First-principles data

1. B1 InN, on the lattice of HfN: DFT-PBEsol shear sound speed (polycrystalline) 3.859 km/s, elastic Debye temperature θD 570.8 K; vs measured: unstrained InN (P63mc): Debye temperature 660 K (calorimetric, fit over narrow temperature range, heat capacity Debye fit)